DFT results

Within LDA, NiAuIn4 (space group P4/mmm) (remark: doubtful: the cell and its end members may not have kept one structure) is found to have a mixing energy relative to AuIn2 and NiIn2 in the Fm-3m structure of 4.666 meV per atom.